First-principles data

* Mn3AlB4 (Pmmm): PBEsol+DMFT long-time d-shell moment in the paramagnet (maximum over sites) 1.365 μB, largest instantaneous d-electron local moment 2.210 μB
* monoclinic CCr4P3 (C2), at 4 gigapascals: PBEsol+DMFT long-time d-shell moment in the paramagnet (maximum over sites) 0.293 μB, largest instantaneous d-electron local moment 1.934 μB, quasiparticle mass enhancement factor m*/mb 1.280
* TaMnIr2 (Pmmm), at 4 GPa: PBEsol+DMFT (remark: not the ground state) long-time d-shell moment in the paramagnet (maximum over sites) 1.928 μB, largest instantaneous d-electron local moment 2.631 μB
* rhombohedral Bi2FeO6Pb (R3), R3 ordering, 42% unlike pairs: PBEsol+DMFT long-time d-shell moment in the paramagnet (maximum over sites) 4.284 μB, largest instantaneous d-electron local moment 4.375 μB
* monoclinic Co2Ni3 (C2/m): PBEsol+DMFT long-time d-shell moment in the paramagnet (maximum over sites) 1.064 μB, largest instantaneous d-electron local moment 1.686 μB, quasiparticle mass enhancement factor m*/mb 2.502
* orthorhombic CoPt2W (Cmcm), at 2 gigapascals: PBEsol+DMFT long-time d-shell moment in the paramagnet (maximum over sites) 0.393 μB, largest instantaneous d-electron local moment 1.500 μB, quasiparticle mass enhancement factor m*/mb 1.364
* Hf2MnCo3 (R-3m), -1% biaxial strain in the (0001) plane: PBEsol+DMFT long-time d-shell moment in the paramagnet (maximum over sites) 1.570 μB, largest instantaneous d-electron local moment 2.450 μB, quasiparticle mass enhancement factor m*/mb 2.201
* tetragonal CoIrNb2Ni8 (P-4m2): PBEsol+DMFT long-time d-shell moment in the paramagnet (maximum over sites) 1.406 μB, largest instantaneous d-electron local moment 1.778 μB, quasiparticle mass enhancement factor m*/mb 2.862
* Cu3Au-type Ir3Nb: PBEsol+DMFT long-time d-shell moment in the paramagnet (maximum over sites) 0.026 μB, largest instantaneous d-electron local moment 1.691 μB, quasiparticle mass enhancement factor m*/mb 1.011
* cubic MgMnPtRh (F-43m): PBEsol+DMFT long-time d-shell moment in the paramagnet (maximum over sites) 3.957 μB, largest instantaneous d-electron local moment 4.057 μB
* cubic AlFeOsTi (F-43m), (001) plane strained biaxially by +3.6%, remaining dimensions unchanged: PBEsol+DMFT long-time d-shell moment in the paramagnet (maximum over sites) 0.826 μB, largest instantaneous d-electron local moment 1.919 μB, quasiparticle mass enhancement factor m*/mb 1.663
* cubic CoGe, (111) in-plane biaxial strain of -0.75%: PBEsol+DMFT long-time d-shell moment in the paramagnet (maximum over sites) 0.124 μB, largest instantaneous d-electron local moment 1.358 μB, quasiparticle mass enhancement factor m*/mb 1.369
* tetragonal MnPSrZn (P4/nmm): PBEsol+DMFT long-time d-shell moment in the paramagnet (maximum over sites) 1.557 μB, largest instantaneous d-electron local moment 2.405 μB, quasiparticle mass enhancement factor m*/mb 3.116
* Ag2Sb2MnSe6 (C2), C2 order with 44% unlike pairs: PBEsol+DMFT long-time d-shell moment in the paramagnet (maximum over sites) 4.228 μB, largest instantaneous d-electron local moment 4.307 μB
* monoclinic FeOsP2 (P21/m): PBEsol+DMFT long-time d-shell moment in the paramagnet (maximum over sites) 0.219 μB, largest instantaneous d-electron local moment 1.622 μB, quasiparticle mass enhancement factor m*/mb 1.229
* orthorhombic Cd2Cu3Ni3 (Pmmm): PBEsol+DMFT long-time d-shell moment in the paramagnet (maximum over sites) 0.184 μB, largest instantaneous d-electron local moment 0.949 μB, quasiparticle mass enhancement factor m*/mb 1.535
* Ca2Co2O5 (P4/mmm): PBEsol+DMFT (remark: not the ground state) long-time d-shell moment in the paramagnet (maximum over sites) 1.981 μB, largest instantaneous d-electron local moment 2.323 μB, quasiparticle mass enhancement factor m*/mb 5.028
* cubic RuZn7 (Fm-3m): PBEsol+DMFT long-time d-shell moment in the paramagnet (maximum over sites) 0.133 μB, largest instantaneous d-electron local moment 1.335 μB, quasiparticle mass enhancement factor m*/mb 1.095
* rhombohedral B2Fe (R-3m): PBEsol+DMFT long-time d-shell moment in the paramagnet (maximum over sites) 0.275 μB, largest instantaneous d-electron local moment 1.701 μB, quasiparticle mass enhancement factor m*/mb 1.356
* tetragonal ordered RuIn0.2Al0.8 (P4/mmm), using the Fe5InAl4 cell parameters: PBEsol+DMFT long-time d-shell moment in the paramagnet (maximum over sites) 0.143 μB, largest instantaneous d-electron local moment 1.413 μB, quasiparticle mass enhancement factor m*/mb 1.192
* tetragonal CuInMn2Te4 (I-42m): PBEsol+DMFT long-time d-shell moment in the paramagnet (maximum over sites) 4.811 μB, largest instantaneous d-electron local moment 4.832 μB
* tetragonal Al2GaMn (I4/mmm): PBEsol+DMFT long-time d-shell moment in the paramagnet (maximum over sites) 1.770 μB, largest instantaneous d-electron local moment 2.451 μB
* tetragonal FePt6W (P4/mmm): PBEsol+DMFT long-time d-shell moment in the paramagnet (maximum over sites) 2.802 μB, largest instantaneous d-electron local moment 2.908 μB
* orthorhombic Ca2O4Ru (Cmce), at 12 gigapascals: PBEsol+DMFT long-time d-shell moment in the paramagnet (maximum over sites) 1.056 μB, largest instantaneous d-electron local moment 1.780 μB, quasiparticle mass enhancement factor m*/mb 2.646
* VCo2 (Fd-3m): PBEsol+DMFT long-time d-shell moment in the paramagnet (maximum over sites) 0.491 μB, largest instantaneous d-electron local moment 1.986 μB, quasiparticle mass enhancement factor m*/mb 1.500
* delafossite CoO2Pd (R-3m): PBEsol+DMFT long-time d-shell moment in the paramagnet (maximum over sites) 0.068 μB, largest instantaneous d-electron local moment 1.034 μB, quasiparticle mass enhancement factor m*/mb 1.229
* tetragonal CoFe6Si (P4/mmm), (110) in-plane biaxial strain of +1%: PBEsol+DMFT long-time d-shell moment in the paramagnet (maximum over sites) 2.111 μB, largest instantaneous d-electron local moment 2.464 μB
* Zr2FeIr2CoAl2 (P-4m2), +1% uniaxial strain along [001]: PBEsol+DMFT long-time d-shell moment in the paramagnet (maximum over sites) 0.611 μB, largest instantaneous d-electron local moment 1.702 μB, quasiparticle mass enhancement factor m*/mb 1.882
* NbCl4 (C2/m): PBEsol+DMFT long-time d-shell moment in the paramagnet (maximum over sites) 0.054 μB, largest instantaneous d-electron local moment 1.519 μB
* orthorhombic CoIrTa (Cmmm): PBEsol+DMFT long-time d-shell moment in the paramagnet (maximum over sites) 0.131 μB, largest instantaneous d-electron local moment 1.446 μB, quasiparticle mass enhancement factor m*/mb 1.188
* orthorhombic Ag5Ti (Cmmm), using the MnAg5 cell parameters: PBEsol+DMFT long-time d-shell moment in the paramagnet (maximum over sites) 1.090 μB, largest instantaneous d-electron local moment 1.924 μB, quasiparticle mass enhancement factor m*/mb 1.832
* orthorhombic NiOZr3 (Cmcm), (001) in-plane biaxial strain of -3%: PBEsol+DMFT long-time d-shell moment in the paramagnet (maximum over sites) 0.026 μB, largest instantaneous d-electron local moment 1.056 μB, quasiparticle mass enhancement factor m*/mb 1.052